Computed values

## diffusion of the interstitial H along the Σ19 (331)[1-10] symmetric tilt grain boundary in diamond-cubic Si, charge 0
HSE06 results
remark: not checked against measurements
segregation energy from the same defect in bulk Si (negative if bound): -0.46 eV